formula & space group & functional & remark & result \\
\hline
ZnGaAl$_6$ & P4/mmm & r²SCAN & - & interband contribution to ε$_2$ at 0.5 eV 169; interband contribution to ε$_2$ at 0.75 eV 96; interband contribution to ε$_2$ at 1 eV 33; interband contribution to ε$_2$ at 1.25 eV 18; interband contribution to ε$_2$ at 1.5 eV 17; interband contribution to ε$_2$ at 2 eV 34 \\
FeSn$_2$F$_{11}$ & Ibam & r2SCAN+U shifted to the HSE06 gap & - & refractive index along the a axis at 589 nm 1.53; refractive index along the b axis at 589 nm 1.57; refractive index at 589 nm for light polarized along c 1.54 \\
CuAu$_8$In$_2$ & Immm & r²SCAN & - & unscreened Drude plasma energy 7.22 eV; minimum unscreened plasma energy over polarizations 6.79 eV; plasmonic FOM (−Re ε/Im ε) at 633 nm 1.6; solar-weighted absorptance of an optically thick sample 21 %; T$_{lum}$ (film thickness 10 nm) 38 %; spectral width of the hyperbolic regime 0.00 eV \\
V$_3$AlC & Pnma & r²SCAN & elastically unstable & elastic stiffness C44 142 GPa; elastic stiffness C55 -38.5 GPa; elastic stiffness C66 101 GPa \\
Cs$_2$U$_3$(HPO$_3$)$_4$(PO$_4$)$_2$ & C2/m & r2SCAN+U & - & electron DOS mass m$_{de}$ 12 m0; N$_c$ at 300 K 1e+21 per cm³; CB1–CB2 separation within the CBM spin channel 0.00 eV; energy separation to the opposite-spin conduction band minimum 0.75 eV; density of states effective mass of holes 16 m0; valence band effective density of states N$_v$ at 300 K 1.6e+21 per cm³ \\
Li$_3$Co$_3$(PO$_4$)$_4$ & P1 & r2SCAN+U & - & number of electrons in occupied 3d states per Co atom 6.8; occupied Co 3d band centre relative to the VBM -4.37 eV; number of electrons in occupied 3p states per P atom 1.0; occupied P 3p band centre relative to the VBM -5.16 eV; number of electrons in occupied 2p states per O atom 5.1; occupied O 2p band centre relative to the VBM -3.03 eV \\
La2Au2Sn & P4/mbm & r²SCAN & - & unscreened Drude plasma energy 3.95 eV; minimum unscreened plasma energy over polarizations 3.34 eV; lowest plasmon energy 12.06 eV; plasmonic FOM (−Re ε/Im ε) at 633 nm 0.29; solar-weighted absorptance of an optically thick sample 41 %; T$_{lum}$ (film thickness 10 nm) 26 % \\
C4H2P2OCl4 & P-421m & r2SCAN+rVV10 shifted to the HSE06 gap & - & threshold energy for direct absorption of 1 per micrometer 4.34 eV; calculated absorption onset energy minus bandgap 0.07 eV; threshold energy for direct absorption of 10 per micrometer 4.34 eV; direct contribution to the absorption coefficient at 589 nm 0.00 per μm; ideal solar cell efficiency for a 0.5 μm thick absorber with direct absorption only 0.0 % \\
cesium silver indium chloride double perovskite & - & r2SCAN+rVV10 shifted to the HSE06 gap & - & long-wavelength refractive index 1.85; high-frequency dielectric constant 3.41; index of refraction n for 589 nm light 1.90; threshold energy for direct absorption of 1 per micrometer 3.12 eV; calculated absorption onset energy minus bandgap 0.75 eV; threshold energy for direct absorption of 10 per micrometer 4.23 eV \\
MnRu$_4$Al$_5$ & P4/mmm & r²SCAN & - & number of electrons in occupied 3d states per Mn atom 5.7; occupied Mn 3d band centre relative to E$_F$ -3.16 eV; number of electrons in occupied 4d states per Ru atom 7.6; occupied Ru 4d band centre relative to E$_F$ -2.18 eV; number of electrons in occupied 3p states per Al atom 2.1; occupied Al 3p band centre relative to E$_F$ -3.75 eV \\
TlBH4 & F-43m & r²SCAN & - & electron DOS mass m$_{de}$ 3.2 m0; N$_c$ at 300 K 1.4e+20 per cm³; energy difference between the first and second conduction bands 1.19 eV; effective mass of holes 1.2 m0; density of states effective mass of holes 3.2 m0; valence band effective density of states N$_v$ at 300 K 1.4e+20 per cm³ \\
KSrPuCl6 & P-31c & r2SCAN+rVV10 & - & separation of the two highest valence bands in the VBM spin channel 0.00 eV; ΔE to VB top of opposite spin 2.54 eV \\
Ba$_6$Fe$_8$S$_{15}$ & I4/m & r²SCAN & - & elastic stiffness C11 81.4 GPa; elastic stiffness C12 26.1 GPa; elastic stiffness C13 30.8 GPa; elastic stiffness C33 78.0 GPa; elastic stiffness C44 25.7 GPa; elastic stiffness C66 17.0 GPa \\
ordered K$_{1.5}$Na$_{0.5}$NpSe$_3$ & C2/m & HSE & - & calculated smallest valence-to-conduction band separation at the same k-point 2.35 eV \\
KTlTe$_5$ & Cm & r2SCAN+rVV10 & - & number of electrons in occupied 3p states per K atom 6.0; occupied K 3p band centre relative to E$_F$ -14.46 eV; number of electrons in occupied 6s states per Tl atom 1.9; occupied Tl 6s band centre relative to E$_F$ -5.38 eV; number of electrons in occupied 6p states per Tl atom 1.1; number of electrons in occupied 5s states per Te atom 1.9 \\
Hf3Ni2PtZn3 & P-62m & r²SCAN & - & average Bader volume per Hf atom 14.1 Å³; average Bader volume per Ni atom 17.5 Å³; average Bader volume per Pt atom 21.6 Å³; average Bader volume per Zn atom 14.3 Å³ \\
LaZnSi & P6$_3$/mmc & r²SCAN & - & elastic stiffness C11 180 GPa; elastic stiffness C12 40.8 GPa; elastic stiffness C13 41.8 GPa; elastic stiffness C33 131 GPa; elastic stiffness C44 61.2 GPa \\
TiPt$_6$Sb & P4/mmm & r²SCAN & - & shear modulus G 49.6 GPa; E-modulus 139 GPa; Poisson's ratio ν 0.40; crystal density 17.5 g/cm3; hydrostatic bulk modulus 222 GPa; Ranganathan–Ostoja-Starzewski anisotropy index 0.60 \\
HfZn2In & P4/mmm & r²SCAN & - & atomic volume 17.7 Å^3/atom \\
ordered CaBr$_{0.5}$Cl$_{1.5}$ & R$\bar{3}$m & r2SCAN+rVV10 shifted to the HSE06 gap & - & threshold energy for direct absorption of 1 per micrometer 6.49 eV; calculated absorption onset energy minus bandgap 0.28 eV; threshold energy for direct absorption of 10 per micrometer 7.06 eV; direct contribution to the absorption coefficient at 589 nm 0.00 per μm; ideal solar cell efficiency for a 0.5 μm thick absorber with direct absorption only 0.0 % \\
Sc$_6$Al$_2$ON & Fm$\bar{3}$m & r²SCAN & - & 3d-projected local density of states at the Fermi level per eV per scandium atom 0.86; 3p-projected local density of states at the Fermi level per eV per aluminum atom 0.012; 2p-projected local density of states at the Fermi level per eV per oxygen atom 0.030; 2p-projected local density of states at the Fermi level per eV per nitrogen atom 0.018 \\
Sc$_6$MgPd$_5$ & Immm & r²SCAN & - & interband contribution to ε$_2$ at 3 eV 6.6; interband contribution to ε$_2$ at 5 eV 12 \\
Na$_4$Pa$_3$TaN$_8$ & R$\bar{3}$m & HSE & - & calculated VBM–CBM gap 2.76 eV \\
Mn$_4$CoAuN$_2$ & P$\bar{6}$m2 & r²SCAN & - & ΔH$_f$ -0.33 eV atom⁻¹ \\
RaSrAl$_4$O$_8$ & Imm2 & HSE & - & calculated smallest valence-to-conduction band separation at the same k-point 6.32 eV; calculated band gap including spin-orbit coupling 5.98 eV; calculated smallest direct gap including spin–orbit coupling (SOC) 6.31 eV \\
Y(IO$_3$)$_3$ & P2$_1$/c & r²SCAN & - & I–O nearest-neighbor distance 1.80 Å; Y–O nearest-neighbor distance 2.29 Å \\
Sr$_3$In$_4$Ge$_4$ & Immm & r²SCAN & - & interband contribution to ε$_2$ at 0.5 eV 44; interband contribution to ε$_2$ at 0.75 eV 43; interband contribution to ε$_2$ at 1 eV 39; interband contribution to ε$_2$ at 1.25 eV 38; interband contribution to ε$_2$ at 1.5 eV 34; interband contribution to ε$_2$ at 2 eV 24 \\
NbSbO$_4$ & Pnna & r²SCAN & - & average partial charge on niobium by Bader partitioning 2.89 e; average partial charge on antimony by Bader partitioning 2.03 e; average partial charge on oxygen by Bader partitioning -1.23 e \\
Yb$_2$CuGe$_6$ & Amm2 & r²SCAN & - & D(E$_F$) 0.58 per eV per atom \\
Ti$_2$Rh$_5$Ir & Pbam & r²SCAN & - & mean imaginary part of the interband dielectric function from 800 to 2500 nm 42 \\
CsTlW2O8 & P-3m1 & HSE & - & calculated smallest valence-to-conduction band separation at the same k-point 4.89 eV; calculated band gap including spin-orbit coupling 4.90 eV; calculated smallest direct gap including spin–orbit coupling (SOC) 4.90 eV \\
SrCa2Al2Ge2 & Immm & r²SCAN & - & product of resistivity and electron mean free path along the least favourable axis 304 ×10⁻¹⁶ Ω m² \\